rev-vdW-DF2//r2SCAN+rVV10 predicts that the etch step (*Si)(*SiF)2SiF + MeOH(g) → (*Si)(*SiF)2Si(OCH3) + HF(g) (MeOH replacing F) on slab of Si(110) whose top-layer atoms are each capped with one F (supercell cross-section 1.25 nm²) (remark: r2SCAN+rVV10 missed its lab check on barriers) has an activation barrier (from the adsorbed state) of 1.04 eV, a transition-state energy (relative to the separated reactants) of 0.53 eV, a reverse barrier (from the adsorbed products) of 0.41 eV and an overall barrier (largest rise from any state to a later one, desorption included) of 1.04 eV.

HSE06-D3(BJ)//r2SCAN+rVV10 predicts that the reaction C5H7O2* + H2O → Hacac + OH* at a full inhibitor layer of acetylacetone (enol) (bound by Hacac + NH2* → C5H7O2* + NH3; 3.4 per nm²) on amorphous Si₃N₄, surface groups: 4.3 NH₂/nm² + 4.3 NH/nm² (simulation cell cross-section 1.16 nm²) (remark: r2SCAN+rVV10 missed its lab check on layers' densities and losses; a higher saddle may lie on the way; its edge-sharing tetrahedra may be unusually reactive; one patch of a glass that a learned potential made; the slab has a lower form) has an activation barrier (from the adsorbed state) of 1.01 eV and a transition-state energy (relative to the separated reactants) of 0.65 eV.